## Hg2Zn3S2Te3 (Imm2)
r2SCAN+D3(BJ)-ATM results
electron effective mass: 0.06 m_0

## Na4CaSb2 (R-3m)
r2SCAN+rVV10 results
electron effective mass: 0.13 m_0

## Sn2TeSe6 (P-31m)
SCAN results
electron effective mass: 0.43 m_0

## ZrSn3S4Se4 (P3m1)
HSE06+D3(BJ) results
electron effective mass: 0.45 m_0

## CsCd4P2As (P4/mmm)
LDA (VWN) results
electron effective mass: 0.05 m_0

## TlSnBr3 (R-3)
MVS results
remark: doubtful
electron effective mass: 0.77 m_0

## cubic perovskite CsHgF3 (Pm-3m), -3.6% biaxial strain in the (111) plane, other dimensions held
GGA-PBEsol results
electron effective mass: 0.32 m_0

## Cs2AcLaTeS3 (Pm)
GGA-PBEsol results
remark: doubtful
electron effective mass: 0.56 m_0

## Be2CdHgTe4 (I-4)
r²SCAN results
remark: doubtful
electron effective mass: 0.19 m_0

## CsTl2TaO4 (Cm)
r²SCAN results
electron effective mass: 0.87 m_0

## Sr3PbO4 (Pm-3m)
r²SCAN results
electron effective mass: 0.35 m_0

## YAgSe2 (C2)
EV93 results
electron effective mass: 0.52 m_0

## Pb4Mg3Se2Te5 (R3m)
r²SCAN results
electron effective mass: 0.66 m_0

## Li2Ca2SbBi (P-6m2)
r2SCAN+D4 results
electron effective mass: 0.41 m_0

## Sr2Cu2SSeF2 (P4mm)
AM05 results
electron effective mass: 0.28 m_0

## Cs3Sc2AlSb3H3 (R3)
r2SCAN+SOC results
electron effective mass: 1.19 m_0

## TiSiO4 (titanium orthosilicate) (Cmmm)
r2SCAN+rVV10 results
electron effective mass: 0.91 m_0

## SrSnS2 (Cm)
GLLB-SC results
electron effective mass: 0.21 m_0

## Cs4Cd2SeS3 (Cm)
r²SCAN results
electron effective mass: 0.30 m_0

## Rb2AuAgSe2 (C2/m)
r²SCAN results
electron effective mass: 0.36 m_0

## GaAl2PAs2 (I-4m2)
PBEsol+D3 results
remark: doubtful
electron effective mass: 0.33 m_0

## InGa2Al3Sb6 (P3m1)
HSE results
electron effective mass: 0.07 m_0

## Sr3Ca3SiS8 (R-3m)
GGA-PBEsol results
electron effective mass: 0.39 m_0

## BiCrO3 (bismuth chromite) (R-3c)
HSE results
remark: not the ground state
electron effective mass: 0.44 m_0